DFT results

formula & symmetry & method & electron density-of-states effective mass (HSE06) [m_0] \\
\hline
SrCa2O3 & Immm & HSE06 with spin-orbit coupling where it matters, at 300 K & 1.10 \\
magnesium metaborate & #60 & HSE06 with spin-orbit coupling where it matters, at 300 K & 0.50 \\
Ga$_{4}$SnO$_{8}$ & #12 & HSE06 with spin-orbit coupling where it matters, at 300 K & 0.29 \\
Be2Ge2AsP3 & C2 & HSE06 with spin-orbit coupling where it matters, at 300 K & 0.61 \\
zincblende zinc sulfide & - & HSE06 with spin-orbit coupling where it matters, at 300 K & 0.20 \\
GaSiO$_{3}$ & #162 & HSE06 with spin-orbit coupling where it matters, at 300 K & 0.41 \\
ordered MgTe$_{0.5}$Se$_{0.5}$ & #160 & HSE06 with spin-orbit coupling where it matters, at 300 K & 0.21 \\
ordered GeTe$_{0.75}$Se$_{0.25}$ & #13 & HSE06 with spin-orbit coupling where it matters, at 300 K & 0.57 \\